DFT results

r2SCAN+rVV10 gives a surface Ru atom (bonded to 6 Al and 4 Ru, and to Cl of the adsorbate; 0.2 Å above the adsorbate-free surface's top heavy atom; one of 3 alike) beside intact adsorbed SnCl4 on clean RuAl(110) surface (adsorbed at an areal density of 1.00/nm²) (remark: partly dissociated, with a bond stretched by over 18%; at best metastable, as a reacted form is lower) a shortest Ru-Al bond distance of 2.57 Å, a longest Ru-Al bond distance of 2.67 Å, a min. Ru-Ru bond distance of 2.96 Å, an upper end of the Ru–Ru bond-length range of 3.09 Å and a substrate–adsorbate bond distance d(Ru–Cl) of 2.40 Å.